| compound | case | functional | remark | Rh 3d5/2 binding energy (referenced to the Fermi level, calibrated to one measured line) [eV] | Rh 3d5/2 core-level shift with respect to the substrate line [eV] |
|---|---|---|---|---|---|
| adsorbate-free Rh(111) | surface Rh atom (bonded to 9 Rh, and to N of the adsorbate; 0.2 Å above the adsorbate-free surface's top heavy atom; one of 2 alike) beside intact adsorbed Sn(NMe2)4, adsorption density 1.01 nm⁻² | RPBE ΔSCF on r2SCAN+rVV10 geometries | its lab check passed, but had no case like this; partly dissociated, with a bond stretched by over 18%; at best metastable, as a reacted form is lower | 307.20 | -0.02 |